Calculated properties

- (101)-oriented BaMg2Sb2 surface [I4/mmm], outermost layer a half-occupied layer of Ba, subsurface Mg: r2SCAN+rVV10 Ba surface-atom displacement along the outward normal, referenced to the slab center -0.58 Å
- CaTiTeO6 [P312], Al_Ti center: r2SCAN with HSE06 band edges (0/-) charge transition level above the VBM 1.54 eV, (0/-) charge transition level below the CBM 2.75 eV